First-principles data

When an O atom (bonded to 2 In and 1 Ga; to 2 In, 1 Ga and 1 Zn without the defect; 3.55 Å from the defect) at an O vacancy holding one H (charge -1; as H on metal; the missing O was bonded to 2 In and 1 Zn; nearest metals In at 1.9 Å, Zn at 2.2 Å, In at 2.2 Å, Ga at 3.3 Å and Ga at 3.6 Å) in amorphous InGaZnO4 (a-InGaZnO4) is calculated with r²SCAN (remark: such values missed their lab check; a learned potential made the glass; it may ionize in a larger cell; metals trap two of the electrons, and in HSE06 such forms are almost never as stable as charge +1; includes a lasting rearrangement of the glass), the nuclear quadrupole coupling constant C_Q of ¹⁷O is 3.24 MHz and the asymmetry parameter η of the electric field gradient tensor is 0.48.